DFT results

freestanding (110)-oriented monoclinic Hf0.5Zr0.5O2 (P21/c) thin film with a thickness of 8 cation layers, layered Hf/Zr ordering, 1 adsorbed NH3 per face, 38 Å² surface cell / r2SCAN+rVV10 (remark: not checked against measurements; sensitive to the arrangement of H) / average bond length of NH3 bonded to 1 cation on the surface with the higher vacuum level: 2.36 Å / average Bader charge of NH3 bonded to 1 cation on the surface with the higher vacuum level: 0.05 e / average bond length of 2-fold coordinated O at the surface with the higher vacuum level: 2.01 Å / mean Bader charge qB of oxygen with 2 cation neighbours at the face where the vacuum level is higher: -1.28 e / average bond length of 3-fold coordinated O at the surface with the higher vacuum level: 2.11 Å / mean Bader charge qB of oxygen with 3 cation neighbours at the face where the vacuum level is higher: -1.32 e